Formula	System	Method	Remark	Result
cyclo[CH(O)CH2CH2CHCHCH2CH2CH]* → cyclo[CCH2CH2CH(O)CHCH2CH2CH]* + H* on Ru(0001)	-	harmonic transition-state theory on rev-vdW-DF2	this method missed its lab check on barriers	log10(k_1/s⁻¹), forward step, T = 200 °C 12.6; log10(k_1/s⁻¹), forward step, T = 300 °C 12.7; log10(k_1/s⁻¹), forward step, T = 400 °C 12.8; log10 of the reverse rate constant in s⁻¹ at 300 °C, per site at unit coverages 7.7
reaction Mo(Cp)* → Mo(cyclo[CCHCHCHCH])* + H* on Si-terminated hexagonal MoSi2(10-11)	-	harmonic transition-state theory on rev-vdW-DF2	this method missed its lab check on barriers	log10(k_1/s⁻¹), forward step, T = 200 °C -3.7; log10(k_1/s⁻¹), forward step, T = 300 °C -0.9; log10(k_1/s⁻¹), forward step, T = 400 °C 1.0; log10 of the reverse rate constant in s⁻¹ at 300 °C, per site at unit coverages -0.7
(CH3)3CNH2* dissociation to (CH3)3CNH* + H* at the (321) surface of molybdenum	-	harmonic transition-state theory on RPBE//rev-vdW-DF2	-	log10(k_1/s⁻¹), forward step, T = 200 °C 7.1; log10(k_1/s⁻¹), forward step, T = 300 °C 8.2; log10(k_1/s⁻¹), forward step, T = 400 °C 9.0; log10 of the reverse rate constant in s⁻¹ at 300 °C, per site at unit coverages -3.7; common logarithm of the reaction probability per molecule striking the surface from the gas at 300 °C -4.4
splitting of CHCHC* into CHC* and CH* on the RuAl(100) surface with aluminum as the outermost layer	-	harmonic transition-state theory on RPBE//rev-vdW-DF2	-	log10(k_1/s⁻¹), forward step, T = 200 °C -4.8; log10(k_1/s⁻¹), forward step, T = 300 °C -1.6; log10(k_1/s⁻¹), forward step, T = 400 °C 0.7; log10 of the reverse rate constant in s⁻¹ at 300 °C, per site at unit coverages 5.5
surface reaction Si2H6_ad → SiH3SiH2_ad + H_ad on Si-precovered, Si-terminated C54-TiSi2(111) (8.8 Si_ad nm⁻²)	1.36 nm² cell	harmonic transition-state theory on optB88-vdW//rev-vdW-DF2	the same calculation in rev-vdW-DF2 missed its lab check on clean surfaces' barriers	log10(k_1/s⁻¹), forward step, T = 200 °C 3.1; log10(k_1/s⁻¹), forward step, T = 300 °C 4.6; log10(k_1/s⁻¹), forward step, T = 400 °C 5.7; log10 of the reverse rate constant in s⁻¹ at 300 °C, per site at unit coverages 0.4; common logarithm of the reaction probability per molecule striking the surface from the gas at 300 °C -6.9
the reaction AlH(CH3)* → AlH* + CH3* on Al-terminated γ-TiAl(110)	-	harmonic transition-state theory on optB88-vdW//rev-vdW-DF2	the same calculation in rev-vdW-DF2 missed its lab check on barriers; no saddle was found on the path	log10(k_1/s⁻¹), forward step, T = 200 °C 8.1; log10(k_1/s⁻¹), forward step, T = 300 °C 9.0; log10(k_1/s⁻¹), forward step, T = 400 °C 9.7; log10 of the reverse rate constant in s⁻¹ at 300 °C, per site at unit coverages 11.4
surface reaction Al(CH3)2ClI* + ScI2* ⟶ Al(CH3)ClI* + Sc(CH3)I2* on the Al/Sc-terminated Al3Sc(111) slab	-	harmonic transition-state theory on RPBE//rev-vdW-DF2	close to its periodic image, so may depend on the cell's size; the barrier may be too low, as DFT didn't follow the whole path; a lower minimum lies just before the saddle; only an estimate, as no saddle converged	log₁₀(k_1/s⁻¹), forward step, per site with θ = 1 for each adsorbed reactant, T = 200 °C 0.6; log₁₀(k_1/s⁻¹), forward step, per site with θ = 1 for each adsorbed reactant, T = 300 °C 2.7; log₁₀(k_1/s⁻¹), forward step, per site with θ = 1 for each adsorbed reactant, T = 400 °C 4.2
the reaction Mo(CH3C(CH2)(CH3)N)((CH3)3CN)* → Mo((CH3)3CN)* + CH3C(CH2)(CH3)N* on Mo/N-terminated β-Mo2N(001)	-	harmonic transition-state theory on r²SCAN+rVV10//rev-vdW-DF2	the same calculation in rev-vdW-DF2 missed its lab check on barriers; the program warned about an electronic state	log10(k_1/s⁻¹), forward step, T = 200 °C -4.2; log10(k_1/s⁻¹), forward step, T = 300 °C -1.1; log10(k_1/s⁻¹), forward step, T = 400 °C 1.0; log10 of the reverse rate constant in s⁻¹ at 300 °C, per site at unit coverages 10.3
reaction RhCp(CO)2* + O* → Rh(CO)2* + cyclo[CH(O)CHCHCHCH]* on Rh(111)	-	harmonic transition-state theory on rev-vdW-DF2	this method missed its lab check on barriers; only an estimate, as no saddle converged	log₁₀(k_1/s⁻¹), forward step, per site with θ = 1 for each adsorbed reactant, T = 200 °C -7.0; log₁₀(k_1/s⁻¹), forward step, per site with θ = 1 for each adsorbed reactant, T = 300 °C -3.6; log₁₀(k_1/s⁻¹), forward step, per site with θ = 1 for each adsorbed reactant, T = 400 °C -1.2; log10 of the reverse rate constant in s⁻¹ at 300 °C, per site at unit coverages -1.1
IrCl(CO)2* → IrCl(CO)* + CO* on Ir(111)	-	harmonic transition-state theory on RPBE//rev-vdW-DF2	-	log10(k_1/s⁻¹), forward step, T = 200 °C 8.9; log10(k_1/s⁻¹), forward step, T = 300 °C 9.6; log10(k_1/s⁻¹), forward step, T = 400 °C 10.2; log10 of the reverse rate constant in s⁻¹ at 300 °C, per site at unit coverages 6.5
the reaction cyclo[CH(SiI2)CHCHCHCH]* → (Cp)* + SiI2* on Si-terminated NbSi2(10-12)	-	harmonic transition-state theory on r²SCAN+rVV10//rev-vdW-DF2	the same calculation in rev-vdW-DF2 missed its lab check on barriers; a bond is so stretched that an adsorbate may be little more than its pieces; further bonds break past the saddle	log10(k_1/s⁻¹), forward step, T = 200 °C 0.5; log10(k_1/s⁻¹), forward step, T = 300 °C 2.9; log10(k_1/s⁻¹), forward step, T = 400 °C 4.5
CH3CH* → CH2CH* + H* on the Ni/Si-terminated NiSi(010) surface (lattice parameters b < a < c)	-	harmonic transition-state theory on rev-vdW-DF2	this method missed its lab check on barriers; the barrier may be too low, as DFT didn't follow the whole path	log10(k_1/s⁻¹), forward step, T = 200 °C 2.0; log10(k_1/s⁻¹), forward step, T = 300 °C 3.8; log10(k_1/s⁻¹), forward step, T = 400 °C 5.0; log10 of the reverse rate constant in s⁻¹ at 300 °C, per site at unit coverages 4.3
surface reaction H2_ads → 2 H_ads at the N/Ti-terminated (100) surface of TiN	-	harmonic transition-state theory on r²SCAN+rVV10//rev-vdW-DF2	the same calculation in rev-vdW-DF2 missed its lab check on barriers	log10(k_1/s⁻¹), forward step, T = 200 °C 3.1; log10(k_1/s⁻¹), forward step, T = 300 °C 4.5; log10(k_1/s⁻¹), forward step, T = 400 °C 5.5; log10 of the reverse rate constant in s⁻¹ at 300 °C, per site at unit coverages 8.0; common logarithm of the reaction probability per molecule striking the surface from the gas at 300 °C -8.2
reaction cyclo[CCHCHCHCHCHCHCH]* → CHCHCHCHCCHCHCH* on Al-terminated θ-CuAl2(001)	-	harmonic transition-state theory on optB88-vdW//rev-vdW-DF2	the same calculation in rev-vdW-DF2 missed its lab check on barriers; the surface itself rearranges	log10(k_1/s⁻¹), forward step, T = 200 °C 1.8; log10(k_1/s⁻¹), forward step, T = 300 °C 3.7; log10(k_1/s⁻¹), forward step, T = 400 °C 5.0; log10(k_−1/s⁻¹), reverse step, T = 300 °C 0.5
elementary step SiHCl2* → SiCl2* + H* on the Si-terminated (011) surface of MnP-type RhSi (axes b < a < c)	-	harmonic transition-state theory on r²SCAN+rVV10//rev-vdW-DF2	the same calculation in rev-vdW-DF2 missed its lab check on barriers	log10(k_1/s⁻¹), forward step, T = 200 °C 9.7; log10(k_1/s⁻¹), forward step, T = 300 °C 10.3; log10(k_1/s⁻¹), forward step, T = 400 °C 10.8; log10 of the reverse rate constant in s⁻¹ at 300 °C, per site at unit coverages 8.6
SiH2* dissociation to SiH* + H* at the (111) surface of copper	-	harmonic transition-state theory on RPBE//rev-vdW-DF2	-	log10(k_1/s⁻¹), forward step, T = 200 °C 11.0; log10(k_1/s⁻¹), forward step, T = 300 °C 11.4; log10(k_1/s⁻¹), forward step, T = 400 °C 11.7; log10 of the reverse rate constant in s⁻¹ at 300 °C, per site at unit coverages 11.0
reaction Ni(tmeda)Cl2* → Ni(CH3N(CH3)CH2CHN(CH3)CH3)Cl2* + H* on Al/Ni-terminated NiAl(110) precovered with 6.1 Cl per nm²	1.64 nm² cell, tmeda: tetramethylethylenediamine	harmonic transition-state theory on RPBE//rev-vdW-DF2	the layer rearranges into a higher form than its reference, and a lower one may exist; the search may have missed a lower arrangement of the layer; may be too fast, as any rise to the separated fragments isn't counted; may be bound too weakly, as this method favours another spin	log10(k_1/s⁻¹), forward step, T = 200 °C -17.8; log10(k_1/s⁻¹), forward step, T = 300 °C -12.4; log10(k_1/s⁻¹), forward step, T = 400 °C -8.6; log10 of the reactive sticking probability at 300 °C, assuming no blocking by the layer -31.1
CN* dissociation to C* and N* on CoSi2(111) terminated by Si	-	harmonic transition-state theory on optB88-vdW//rev-vdW-DF2	the same calculation in rev-vdW-DF2 missed its lab check on barriers; a much lower path may exist	log10(k_1/s⁻¹), forward step, T = 200 °C -11.9; log10(k_1/s⁻¹), forward step, T = 300 °C -7.6; log10(k_1/s⁻¹), forward step, T = 400 °C -4.6